DFT results

## Na₂BiInSe₄ (P2/m, no. 10)
r²SCAN+rVV10 results
distance to the next valence band: 0.52 eV

## ZrTiS₄ (P3̄m1, no. 164)
r²SCAN+rVV10 results
distance to the next valence band: 0.05 eV

## C₁₀H₁₀Li₂O₈S₂ (P2₁/c, no. 14)
r²SCAN+rVV10 results
distance to the next valence band: 0.11 eV

## Ca₂LaPaS₆ (R3, no. 146)
r²SCAN+rVV10 results
distance to the next valence band: 0.01 eV

## Sc₄Hf₃O₁₂ (P1, no. 1)
r2SCAN meta-GGA results
distance to the next valence band: 0.00 eV

## K5AgCl6 (C2/m)
r²SCAN+rVV10 results
distance to the next valence band: 0.01 eV

## C₁₈H₁₆Cl₂N₄O₂S₂ (P1̄, no. 2)
r²SCAN+rVV10 results
distance to the next valence band: 0.07 eV

## PbLa2Cl8 (C2/m)
r²SCAN+rVV10 results
distance to the next valence band: 0.38 eV